compound & symmetry & case & theory & remark & result \\
\hline
Ba3 Sr4 & I4/mmm, #139 & (101) face, 4.7 Å film & HSE06 hybrid DFT & doubtful: it includes the strain energy of another functional's geometry & γ$_{surf}$ 0.3 J/m^2 \\
Al1 Br1 Cl5 Ti1 & P1, #1 & - & r2SCAN meta-GGA & - & largest atomic spin magnetic moment 0.878 μB; density of electronic states g(E) within roughly 0.4 eV on either side of the Fermi level 0.342 states/eV per atom; spin polarisation in the vicinity of the Fermi level 99.99 % \\
As1 S3 Sc4 & I4/mmm, #139 & (100) face, 10.4 Å film & r2SCAN meta-GGA & - & γ$_{surf}$ 0.7 J/m^2 \\
ordered WS$_{1.5}$Se$_{0.5}$ & Imm2, #44 & neutral Se-on-W antisite defect (next to 4 S and 2 Se), 24-atom cell, from the pure elements & PET-OMat-S+D3(BJ) (machine-learned potential) & - & E$_{f}$ 5.4 eV \\
Cd2 S3 Se3 Zn4 & Pm, #6 & neutral Zn vacancy (site 2 of 4), 24-atom cell, from the pure elements & SevenNet-l3i5 (machine-learned potential) & - & E$_{f}$ 3.2 eV \\
famatinite Cu$_{3}$SbS$_{4}$ & - & Te-for-Sb substitution, 1 in 4 & BEEF-vdW & - & energy of substitution 1.2 eV \\
Hf1 S2 Sn1 Te2 & P$\bar{3}$m1, #164 & neutral Sn-on-Hf antisite defect, 24-atom cell & optB88-vdW & - & density of electronic states g(E) within roughly 0.4 eV on either side of the Fermi level 0.299 states/eV per atom \\
Al2 Co3 Mo3 & R32, #155 & - & r2SCAN meta-GGA & - & computed band gap E$_{g}$ 0.0 eV \\
Cr2 N5 Zr3 & C2/m, #12 & (100) face, 4.4 Å film & HSE12s & - & magnetic moment 0.7 Bohr magnetons per atom \\
Co1 Fe1 Zn1 & - & thin (110)-oriented layer, about 10 Å thick & HSE06 hybrid DFT & - & E$_{vac}$ − E$_{F}$ 4.9 eV \\
Cr1 K1 Se1 Te1 & R3m, #160 & neutral Cr vacancy, 28-atom cell & HSE06 hybrid DFT & doubtful: the moment doesn't fit the electron count, so bands are partly filled on this k-mesh & computed largest E$_{g}$ near the Fermi energy 0.668 eV; computed occupied-unoccupied gap 0.000 eV; total magnetic moment per cell 16 μB; largest atomic spin magnetic moment 3.274 μB \\
In1 Sc1 Sr1 & P4/nmm, #129 & (100) face, 12.3 Å film & r2SCAN+SOC & - & γ$_{surf}$ 0.9 J/m^2 \\
Sb4SeTe5 & Imm2 & - & r2SCAN+D4 & doubtful: it includes the strain energy of another functional's geometry & enthalpy of formation 0.0 eV/atom \\
Ce2YCd9 & Immm & - & PET-OMat-S (machine-learned potential) & - & shear modulus (VRH average) 20.84 GPa; isotropic Young's modulus in the Voigt–Reuss–Hill (VRH) scheme 54.96 GPa; maximum zone-centre phonon frequency ω$_{max}$ of the modelled cell 151.6 cm-1; mixing energy relative to CeCd$_{3}$ and YCd$_{3}$ in the Fm$\bar{3}$m structure 0.685 meV atom⁻¹; ν$_{VRH}$ 0.318; longitudinal wave velocity of the polycrystalline aggregate 3.153 km/s \\
K1 Se3 Tl1 & Cmc2$_{1}$, #36 & - & HISS+SOC & - & computed minimum vertical band gap 1.419 eV \\
Ba4 Ge1 P1 & Fddd, #70 & neutral P vacancy, 24-atom cell & r2SCAN meta-GGA & - & density of electronic states g(E) within roughly 0.4 eV on either side of the Fermi level 0.623 states/eV per atom \\
Al1 Ga4 N3 P2 & C2, #5 & (100) face, 7.7 Å film & DFT (PBEsol) & doubtful: the cells may differ in a second way, such as a distortion that only some of them made, so their differences needn't come from the stated change & γ$_{surf}$ 1.7 J/m^2 \\
Cl6 Cs1 Mg1 Tl1 & P312, #149 & (11$\bar{2}$0) face, 9.9 Å film & DFT (PBEsol) & - & computed minimum vertical band gap 1.856 eV \\
Mn1 Mo1 Ta2 & P4/mmm, #123 & Zr-for-Ta substitution, 1 in 16 & r2SCAN meta-GGA & - & energy of substitution 0.6 eV \\
Fe1 Li1 Mg1 O3 & C2, #5 & Sn-for-Fe substitution, 1 in 8 & r2SCAN meta-GGA & - & total magnetic moment per cell 4 μB; largest atomic spin magnetic moment 4.007 μB \\
Ca4AuGa3 & Pmm2 & In substituting for Au, 1 in 4 & DFT (PBEsol) & - & energy of substitution 0.6 eV \\
Mg2Pd3Zn & P4/mmm & (101) surface, 11.4 Å film & DFT (PBEsol) & - & γ$_{surf}$ 1.7 J/m^2 \\
W3MoSe4Te4 & P-6m2 & Ta substituting for Mo, 1 in 4 & r2SCAN meta-GGA & doubtful: it includes the strain energy of another functional's geometry & energy of substitution -0.8 eV \\
Mn1 Ru2 Ta3 & P4/mmm, #123 & - & r2SCAN-L & - & density of electronic states g(E) within roughly 0.2 eV on either side of the Fermi level 0.833 states/eV per atom \\
Fe1 O4 V1 & I$\bar{4}$m2, #119 & Sn-for-vanadium substitution, 1 in 4 & r2SCAN meta-GGA & doubtful & energy of substitution 6.2 eV \\
Ga5 Rh2 & C2/c, #15 & (001) face, 10.7 Å film & HSE06 hybrid DFT & doubtful: it includes the strain energy of another functional's geometry & γ$_{surf}$ 1.3 J/m^2 \\
ordered K$_{0.5}$Na$_{0.5}$CdSb & P$\bar{3}$m1, #164 & Ba-for-K substitution, 1 in 4 & r2SCAN meta-GGA & - & lattice parameter a 4.930 Å; c-axis length 8.462 Å; average distance from the impurity site to the 6 nearest atoms 3.628 Å; atomic volume change ΔΩ/Ω$_{0}$ -1.887 % \\
Mg1 Mo1 O6 Sc2 & R3, #146 & - & r2SCAN meta-GGA & - & lattice parameter a 5.260 Å; c-axis length 14.09 Å \\
Al1 Mn1 & Pm$\bar{3}$m, #221 & Sc-for-Mn substitution, 1 in 16 & mBEEF & - & density of electronic states g(E) within roughly 0.4 eV on either side of the Fermi level 0.647 states/eV per atom; spin polarisation in the vicinity of the Fermi level -25.17 %; total magnetic moment per cell 42.99 μB; largest atomic spin magnetic moment 3.046 μB \\
Ag1 Cu1 W1 & - & thin (100)-oriented layer, about 11 Å thick, with Ni for the outermost Ag & HSE06 hybrid DFT & - & computed band gap E$_{g}$ 0.0 eV \\
Au10 Mo1 Re1 & Imm2, #44 & - & PET-OMat-S (machine-learned potential) & - & shear modulus (VRH average) 41.02 GPa; isotropic Young's modulus in the Voigt–Reuss–Hill (VRH) scheme 113.0 GPa; maximum zone-centre phonon frequency ω$_{max}$ of the modelled cell 161.8 cm-1; mixing energy relative to MoAu$_{5}$ and ReAu$_{5}$ in the P$\bar{6}$2m structure -0.481 meV atom⁻¹; ν$_{VRH}$ 0.378; longitudinal wave velocity of the polycrystalline aggregate 3.414 km/s \\
H1 Rb1 S1 & P2$_{1}$/m, #11 & (010) face, 20.2 Å film & r2SCAN+D3(BJ) & - & γ$_{surf}$ 0.3 J/m^2 \\